First-principles data

zinc blende Ge0.5Si0.5, O interstitial by DFT-HSE06 => nearest-neighbour O–Si distance, charge state 0 1.61 Å
12-cation-layer α-Al2O3(0001) slab (corundum, R-3c) in vacuum, indexed on a 4.8 × 4.8 × 13.0 Å cell, bare by one-shot HSE06 on r2SCAN+rVV10 orbitals and geometries (remark: not checked against measurements; the k-mesh can miss a band edge) => EA (bulk band edge, mean of both faces) -0.59 eV
hydroxylated m-HfO2(-111) with 2.3 terminal and 2.3 bridging OH groups per nm², band of the bend of OH bonded to two Hf (the higher in wavenumber of 2 such; one mode per cell) at the reacting site before the step O-H* + SiMe2(NMe2)2 → O-SiMe2(NMe2)* + HNMe2, 1.3 nm² cell by DFT-PBEsol (remark: such values missed their lab check in r2SCAN+rVV10) => vibrational frequency in the harmonic approximation 1147 cm-1
a-SiO2 (4.1 OH/nm²), F atom (in a molecule with no bond to the surface; bonded to C; F-C 1.36 Å; one of 2 alike) of intact adsorbed hexafluorobutadiene, coverage 0.69 per nm² by r2SCAN on r2SCAN+rVV10 geometries (remark: one small patch, and a learned potential made the glass; the surface is metastable, as it has a lower form) => Bader atomic charge q(F) in the electronic ground state -0.66 e, final-state partial charge on F from Bader analysis, including the charge of the core hole 0.06 e, adsorbate Bader electron gain in the core-hole state (overstates charge transfer) 0.04, difference between the highest and lowest initial-state F 1s shifts of like atoms 0.32 eV